First-principles data

Sr(111) on a β-gallia-type Al2O3(100) substrate / r2SCAN+rVV10 with HSE06 band edges / n-type barrier height: 1.04 eV